First-principles data

Crystal, Space group, System, Method, Density of states at the Fermi level [states/(eV atom)]
Re, P63/mmc, "free-standing 1.25 nm diameter [2-1-10] nanowire, 23 atoms per repeat", RPBE on rescaled r2SCAN geometries, 1.02